crystal & symmetry & theory & remark & result \\
\hline
Zr$_2$ZnSi$_2$ & C2/m & DFT (r2SCAN) & metallic, and in good metals electrons carry most of the heat & bulk over shear modulus 1.58; longitudinal sound speed 6.55 km/s; transverse sound speed 3.84 km/s; mean sound speed 4.26 km/s; Debye temperature 494 K; minimum lattice thermal conductivity 1.2 W/(m K) \\
Mg$_8$RhIn$_5$ & I-4 & DFT (r2SCAN) & - & resistivity times mean free path along worst axis 21.2 ×10⁻¹⁶ Ω m² \\
Zr2Pt9In & P4/mmm & DFT (r2SCAN) & - & states at the Fermi level 0.34 per eV per atom \\
Sc$_2$HfIr$_3$ & Cmmm & DFT (r2SCAN) & - & reflectance (450 nm) 40 %; reflectance (550 nm) 44 %; reflectance (633 nm) 58 %; reflectance (650 nm) 60 % \\